## low-density a-InGaZnO4 (ρ = 4.75 g/cm³), O atom (bonded to 1 In and 2 Ga; 3.53 Å from the defect) at interstitial H (charge -1; as H on metal; nearest metals Zn at 1.7 Å, In at 1.8 Å, Zn at 2.9 Å, In at 3.2 Å and Ga at 3.3 Å)
r2SCAN meta-GGA results
remark: not checked against measurements; a learned potential made the glass; usually not the lowest form at this charge; without the cell's charged background, about 0.2 eV higher per unit of positive charge; with the core hole its sign may differ
initial-state chemical shift of the O 1s binding energy from its mean in the defect-free film: 0.14 eV
O 1s BE shift (initial state only, same atom, defective minus pristine): -0.01 eV